Task: estimate the transition-state theory on ωB97M-V//r²SCAN+rVV10 result for the reaction Mo(CO)6 → Mo(CO)5* + CO at a full inhibitor layer of 1,2,4-triazole (bound by triazole + OH* → C2H2N3* + H2O; 3.4 per nm²) on a-SiO₂ with an OH site density of 4.1 sites/nm² (1.45 nm² slab cell, gas phase at 10 Pa) (remark: not checked against measurements; one patch of a glass that a learned potential made; the slab has a lower form; with estimated vibrations).
Answer: log10 of the net rate per site in s⁻¹ at 150 °C, for this reaction in the absence of competing ones -13.1, log10 of the net rate per site in s⁻¹ at 250 °C, for this reaction in the absence of competing ones -10.7 and log10 of the net rate per site in s⁻¹ at 350 °C, for this reaction in the absence of competing ones -9.0

Task: estimate the rev-vdW-DF2 result for an ordered monolayer of the phosphonic acid C12H27O3P (R-PO(OH)2 → RPO3* + H2, R = dodecyl) on clean Cu(100) single-crystal surface (grafting density 5.26 molecules/nm², 2 per simulation cell) (remark: this kind of calculation missed its lab check; such tilts were far too large).
Answer: avg. tail tilt vs. surface normal 29 °

Task: estimate the HSE06 on r²SCAN geometries result for an O atom (bonded to 4 In; 2.58 Å from the defect) at interstitial H (charge -1; as H on metal; nearest metals In at 1.8 Å, In at 2.2 Å, In at 2.5 Å, In at 3.0 Å and In at 3.1 Å) in amorphous indium gallium oxide with an atomic In:Ga ratio of 3:1 (remark: such values missed their lab check; a learned potential made the glass; usually not the lowest form at this charge).
Answer: ¹⁷O quadrupole coupling C_Q (eQV_zz/h) 3.16 MHz

Task: estimate the optB88-vdW//rev-vdW-DF2 result for the reaction (Cp)* → cyclo[CCHCHCHCH]* + H* on Rh(211) (remark: the same calculation in rev-vdW-DF2 missed its lab check).
Answer: forward activation barrier from the adsorbed reactant 0.91 eV

Q: What does r²SCAN on r²SCAN+rVV10 geometries give for a Cl atom (bonded to Al; accepting 2 H bonds from N) of intact adsorbed AlMe2Cl on a-Si₃N₄ with 4.3 NH₂/nm² and 4.3 NH/nm² (adsorbed at an areal density of 0.86/nm²) (remark: one small patch, and a learned potential made the glass; the surface is metastable, as it has a lower form)?
A: The ground-state partial charge on Cl from Bader analysis is -0.84 e, the net Bader charge of the core-ionized chlorine atom, core-hole charge included is -0.02 e and the Bader electrons gained by the adsorbate upon core-hole creation (overestimates the charge transfer) is 0.11.

Q: What does rev-vdW-DF2 give for the reaction SiClOH* → SiOH* + Cl* on Si-terminated tetragonal MoSi2(112)?
A: The r(Si···Cl) of the scissile bond in the transition structure is 2.35 Å, the ν_imag of the transition state (magnitude, slab frozen) is 84 cm⁻¹, the net Bader charge on the adsorbate in the activated complex is -0.29 e and the ΔZPE‡ (forward) is -0.03 eV.

Task: estimate the r²SCAN on HSE06 geometries result for Cu on Ti's site in rutile TiO2 (P42/mnm) (charge -1, spin 1, about D2h symmetry, nucleus: Ti with 6 O at 1.92 to 2.00 Å, 3.54 Å from the atom with the most spin, mean of 4 alike) (remark: hardly checked against measurements for such a metal; in a test radical the isotropic part was over 25% off the all-electron value).
Answer: A_iso(⁴⁷Ti) -0.37 MHz and dipolar hyperfine constant T for ⁴⁷Ti (A∥ = a_iso + 2T) -0.27 MHz

Q: What does LAK on r²SCAN geometries give for a Zn atom (bonded to 4 O; 3.74 Å from the defect) at an O vacancy (charge +2; the missing O was bonded to 2 Ga and 2 Zn; nearest metals Zn at 1.6 Å, Zn at 2.1 Å, Ga at 2.4 Å, Ga at 2.9 Å and Zn at 3.1 Å) in amorphous Ga-Zn oxide (Ga:Zn = 1:2) (remark: such values missed their lab check; a learned potential made the glass; includes a lasting rearrangement of the glass)?
A: The ⁶⁷Zn NQCC (C_Q) is 24.2 MHz.

Q: What does RPBE//rev-vdW-DF2 give for an adlayer of Cp on Al-terminated θ-CuAl2(001) (1.46 nm² cell) (remark: not checked against measurements)?
A: The E_f per adsorbate at 0.7 nm⁻² (average, referenced to CH₄(g) and H₂(g)) is 6.26 eV, the E_f per adsorbate at 1.4 nm⁻² (average, referenced to CH₄(g) and H₂(g)) is 6.33 eV, the E_f per adsorbate at 2.1 nm⁻² (average, referenced to CH₄(g) and H₂(g)) is 6.42 eV, the E_f per adsorbate at 2.7 nm⁻² (average, referenced to CH₄(g) and H₂(g)) is 6.49 eV, the E_f per adsorbate at 3.4 nm⁻² (average, referenced to CH₄(g) and H₂(g)) is 6.77 eV and the E_f per adsorbate at 4.1 nm⁻² (average, referenced to CH₄(g) and H₂(g)) is 7.04 eV.

Task: estimate the rev-vdW-DF2 result for SiCl2N(C(CH3)(NCH3))(CH3) adsorbed on Sc/Si-terminated ScSi(010) (axes c < a < b).
Answer: shortest N–Sc bond length between adsorbate and surface 2.25 Å, shortest Si–Sc bond length between adsorbate and surface 2.67 Å, shortest silicon-silicon bond from adsorbate to surface 2.92 Å, shortest Cl–Sc bond length between adsorbate and surface 2.65 Å, length of the longest C-N bond within the adsorbed species 1.49 Å and r(C–C) within the adsorbate 1.50 Å

Q: What does B2GP-PLYP-D3(BJ)//ωB97X-D3(BJ) give for neutral loss of PH₃ on electron ionization of gaseous Fe(CO)₃(PH₃) (products: Fe(CO)₃⁺ + PH₃ + 2 e⁻) (remark: not checked against measurements; a ground state's spin is unsure; spin-contaminated)?
A: The 0 K thermochemical limit for the reaction is 8.40 eV.

Task: estimate the RPBE//PBE0-D3(BJ) result for the gas-phase reaction Al(dmap)I2 → Al(dmap)I + I (dmap: 1-dimethylamino-2-propoxide) (remark: not checked against measurements).
Answer: 298 K enthalpy of reaction 311.5 kJ/mol

Q: What does B2GP-PLYP-D3(BJ)//ωB97X-D3(BJ) give for the gas-phase dissociative ionization e⁻ + Ru(CO)2(PMe3) → Ru(CO)(PMe3) + CO⁺ + 2 e⁻ (remark: not checked against measurements; a ground state's spin is unsure)?
A: The 0 K thermochemical limit for the reaction is 16.00 eV.

Q: What does r²SCAN give for N on O's site in amorphous InGaZnO4 of low density (4.75 g/cm³) (at an O site originally bonded to Ga at 1.86 Å, Ga at 1.89 Å, In at 2.23 Å, Fermi level at the conduction band minimum, against ½N2 and ½O2) (remark: a learned potential made the glass; not checked against measurements, and a related check on crystals missed; one site in one model; includes a lasting rearrangement of the glass)?
A: The formation energy in charge state +1 is 5.27 eV.

Q: What does r²SCAN+rVV10//rev-vdW-DF2 give for the elementary step CCO* + * → C2* + O* on Ru(10-11) (remark: the same calculation in rev-vdW-DF2 missed its lab check)?
A: The forward activation barrier from the adsorbed reactant is 1.46 eV.

Q: What does r²SCAN on r²SCAN+rVV10 geometries give for a surface O atom (bonded to 3 Hf, and to Al of the adsorbate; 1.3 Å below the adsorbate-free surface's top heavy atom) beside intact adsorbed AlMe3 on hydroxylated monoclinic HfO2(-111), with 2.3 terminal OH and 2.3 bridging OH per nm² (coverage 0.76 per nm²)?
A: The ground-state partial charge on O from Bader analysis is -1.46 e and the net Bader charge of the core-ionized oxygen atom, core-hole charge included is -0.88 e.